CaCuRh₃Zn (P-6m2, No. 187)
functional: DFT-r2SCAN
calculated band gap: 0.0 eV

BaN₈Si₂Sr₂Ta₂ (Pca2₁, No. 29)
functional: DFT-r2SCAN
density: 5.77 g/cm³
energy above competing phases: 9 meV/atom
cohesive energy: 5.96 eV/atom

Hf₃NZn (Cmcm, No. 63)
functional: Eliashberg theory (on r2SCAN's linear response, with PBEsol's spin-orbit correction)
Sommerfeld coefficient γ in r2SCAN, with any correction for spin-orbit coupling: 10.86 mJ/(mol K²)
superconducting temperature by anisotropic Eliashberg theory in r2SCAN, with any correction for spin-orbit coupling: 1.1 K
electron-phonon coupling λ: 0.49
superconducting temperature by isotropic Eliashberg theory: 1.0 K
spread of the superconducting gap over the Fermi surface in r2SCAN, with any correction for spin-orbit coupling: 33 %
London penetration depth without defects in r2SCAN, with any correction for spin-orbit coupling: 63 nm

Fe₂MoO₆ (Pbcn, No. 60)
functional: r2SCAN+U
remark: without LO-TO splitting
highest zone-center phonon frequency: 812 cm-1

Ca₆HfO₈ (Fm-3m, No. 225)
functional: DFT-r2SCAN
bulk modulus: 109 GPa

Mg2In4Se3S5 (Cm)
functional: DD-r2SCANH with spin-orbit coupling
calculated band gap: 2.5 eV

ThPbSb (P4/nmm)
functional: r2SCAN+rVV10
net magnetic moment: 0.0 μB/atom

AlGaLaN₃ (Cc, No. 9)
functional: r2SCAN, of the electrons alone, at long wavelengths
birefringence: 0.088
refractive index: 2.440

Fe4Ni (I4/m)
functional: OFR2
largest atomic moment: 2.64 μB
magnetisation: 2.31 T
size of the spin polarisation at Fermi level: 57 %
lead of parallel spins over the best other order: 93 meV per magnetic atom
lab value: Fe0.8Ni0.2 (alloy): saturation moment per atom = 2.22 μB

Al₃Ga₂LiO₈(110) surface (P4₃32, No. 212)
functional: DFT-r2SCAN
surface energy: 1.8 J/m2

BaS₂Sn₂ (P-3m1, No. 164)
functional: r2SCAN+rVV10
net magnetic moment: 0.0 μB/atom

Ga₂GeTe (Pmc2₁, No. 26)
functional: DFT-HSE06
calculated least direct gap: 1.06 eV